Computed values

| compound | symmetry | theory | result |
|---|---|---|---|
| beta-V2N | - | r²SCAN | rms vibrational amplitude of vanadium in the c direction at 298 K 0.055 Å; rms vibrational amplitude of vanadium in a direction perpendicular to c at 298 K 0.055 Å; rms vibrational amplitude of nitrogen in the c direction at 298 K 0.059 Å; rms vibrational amplitude of nitrogen in a direction perpendicular to c at 298 K 0.057 Å |
| RuP2O7 | #2 | r²SCAN | root-mean-square displacement of oxygen atoms along a at 298 K 0.094 Å; root mean square displacement (RMSD) of O along the crystallographic b axis at 298 K 0.096 Å; rms vibrational amplitude of oxygen in the c direction at 298 K 0.090 Å |
| FePS | #14 | r²SCAN | root-mean-square displacement of sulfur atoms along a at 298 K 0.054 Å; root mean square displacement (RMSD) of S along the crystallographic b axis at 298 K 0.053 Å; rms vibrational amplitude of sulfur in the c direction at 298 K 0.053 Å |
| Sr2PdSn2O8 | #12 | r²SCAN | root-mean-square displacement of strontium atoms along a at 298 K 0.078 Å; root mean square displacement (RMSD) of Sr along the crystallographic b axis at 298 K 0.081 Å; rms vibrational amplitude of strontium in the c direction at 298 K 0.089 Å; root-mean-square displacement of palladium atoms along a at 298 K 0.066 Å; root mean square displacement (RMSD) of Pd along the crystallographic b axis at 298 K 0.063 Å; rms vibrational amplitude of palladium in the c direction at 298 K 0.055 Å |
| Pb2PdCl6 | #14 | r2SCAN+rVV10 | root-mean-square displacement of chlorine atoms along a at 298 K 0.135 Å; root mean square displacement (RMSD) of Cl along the crystallographic b axis at 298 K 0.152 Å; rms vibrational amplitude of chlorine in the c direction at 298 K 0.157 Å |
| Ca4SbNTe | #63 | r2SCAN+rVV10 | root-mean-square displacement of calcium atoms along a at 298 K 0.099 Å; root mean square displacement (RMSD) of Ca along the crystallographic b axis at 298 K 0.098 Å; rms vibrational amplitude of calcium in the c direction at 298 K 0.100 Å; root-mean-square displacement of antimony atoms along a at 298 K 0.093 Å; root mean square displacement (RMSD) of Sb along the crystallographic b axis at 298 K 0.085 Å; rms vibrational amplitude of antimony in the c direction at 298 K 0.093 Å |
| Zn2VN3 | #36 | r²SCAN | root-mean-square displacement of nitrogen atoms along a at 298 K 0.073 Å; root mean square displacement (RMSD) of N along the crystallographic b axis at 298 K 0.073 Å; rms vibrational amplitude of nitrogen in the c direction at 298 K 0.076 Å |
| Ag2Zn(CO3)2 | #148 | r²SCAN | rms vibrational amplitude of silver in the c direction at 298 K 0.144 Å; rms vibrational amplitude of silver in a direction perpendicular to c at 298 K 0.123 Å; rms vibrational amplitude of zinc in the c direction at 298 K 0.116 Å; rms vibrational amplitude of zinc in a direction perpendicular to c at 298 K 0.100 Å; rms vibrational amplitude of carbon in the c direction at 298 K 0.122 Å; rms vibrational amplitude of carbon in a direction perpendicular to c at 298 K 0.098 Å |